ωB97M-V//r2SCAN+rVV10 predicts that the ligand transfer O* + NbF5 → O-NbF4* + F*, which hands F to a top Si atom (originally bonded to 4 O) on a-SiO2 with 1.4 free OH/nm² (surface unit cell of 1.45 nm²) (remark: not checked against measurements; one patch of a glass that a learned potential made; the site is in a strained three-membered ring; the surface is metastable, as it has a lower form) has an adsorption energy before reaction (negative if bound) of -1.22 eV, a reaction energy (from the separated reactants to the product) of -1.57 eV and a reaction energy (from the separated reactants to the product, at the best site found) of -2.35 eV. HSE06-D3(BJ)//r2SCAN+rVV10 with a CCSD(T) cluster correction predicts that the etch step (*Ge)2(*SiH)SiH + H2O2(g) → (*Ge)(*SiH)SiH(OH) + *Ge(OH) (H2O2 breaking the Si-Ge back bond; Ge in place of two of the site's Si neighbours) on Si(100)-(2×1), with one H on each dimer atom (1.18 nm² cell) (remark: not checked against measurements) has an adsorption energy before reaction (negative if bound) of -0.25 eV and a reaction energy (from the separated reactants to the product) of -3.43 eV. rev-vdW-DF2//r2SCAN+rVV10 predicts that the reaction Si2H6(g) → Si2H5* + H* (dissociative adsorption; Si2H5 goes to the Ge atom and H to the Si atom) at the two atoms of one dimer (bare Si and bare Ge) on otherwise H-covered Si(001)-2×1 (2.36 nm² cell) (remark: not checked against measurements) has an adsorption energy before reaction (negative if bound) of -0.46 eV and a reaction energy (from the separated reactants to the product) of -2.01 eV. RPBE//r2SCAN+rVV10 gives the reaction OH* + aniline → NHPh* + H2O (surface group's replacement) on hydroxylated (010) surface of β-Ga2O3 with terminal and bridging OH densities of 5.8 and 5.8 nm⁻², respectively (surface cell area 1.37 nm²) (remark: not checked against measurements) an adsorption energy before reaction (negative if bound) of -0.08 eV, a reaction energy (from the separated reactants to the separated products) of 0.60 eV, a reaction energy (from the separated reactants to the separated products, at the best site found) of 0.79 eV, a reaction energy (from the separated reactants to the adsorbed products, before desorption) of 0.95 eV and a desorption energy of the gaseous product of -0.35 eV. RPBE//r2SCAN+rVV10 gives the etch step HF(g) → F (on 1 Hf) + H (on 1 O) (HF splitting its H-F bond, starting over Hf and O) on bare amorphous HfO2 (1.19 nm² cell) (remark: not checked against measurements; one patch of a glass that a learned potential made) an adsorption energy before reaction (negative if bound) of -0.04 eV and a reaction energy (from the separated reactants to the product) of -1.76 eV. RPBE//r2SCAN+rVV10 gives the reaction O-H* + SiMe3(NEt2) → O-SiMe3* + HNEt2 (first ligand exchange) on hydroxylated α-Al2O3 substrate, (0001) face, bridging OH site density 15.3 nm⁻² (surface cell area 1.37 nm²) (remark: not checked against measurements) an adsorption energy before reaction (negative if bound) of 0.54 eV, a reaction energy (from the separated reactants to the separated products) of 0.21 eV, a reaction energy (from the separated reactants to the separated products, at the best site found) of 0.09 eV, a reaction energy (from the separated reactants to the adsorbed products, before desorption) of 0.55 eV and a desorption energy of the gaseous product of -0.35 eV. RPBE//r2SCAN+rVV10 predicts that the reaction BH3(g) → BH2* + H* (dissociative adsorption; BH2 goes to the Ge rest atom and H to the Ge adatom) at an adatom and the nearest rest atom (bare Ge and bare Ge) on 2×2 adatom structure of clean Ge(111) (surface cell area 1.66 nm²) (remark: not checked against measurements) has an adsorption energy before reaction (negative if bound) of -0.86 eV. rev-vdW-DF2//r2SCAN+rVV10 gives the etch step (*N)2SiF2 + HF(g) → (*N)SiF3 + *NH (HF breaking the Si-N back bond; once the site has reacted with 1 HF; the site also has a dative bond to *NH2) on β-Si3N4(0001) with 6.0 × 10¹⁴ F/cm² and 6.0 × 10¹⁴ NH/cm² (1.50 nm² supercell) (remark: not checked against measurements; a lower adsorbed state, with the proton already passed, may exist) an adsorption energy before reaction (negative if bound) of -0.35 eV.